[r²SCAN] HfSnO4 in P21212: density = 8.29 g/cm³, energy above competing phases = 37 meV/atom, cohesive energy = 6.30 eV/atom
[r2SCAN+D4] GeSi4As in R-3m, No. 166: density = 3.37 g/cm³, energy above competing phases = 33 meV/atom
[r²SCAN] Mg2SnO4 in Pnma, No. 62: density = 4.73 g/cm³, energy above competing phases = 166 meV/atom, cohesive energy = 4.91 eV/atom; vs expt.: Mg2SnO4 (Fd-3m): density = 4.74 g/cm³
[r²SCAN] RbBa2Sr2BiCu2O8 in P-1: density = 6.10 g/cm³, energy above competing phases = 42 meV/atom, cohesive energy = 4.59 eV/atom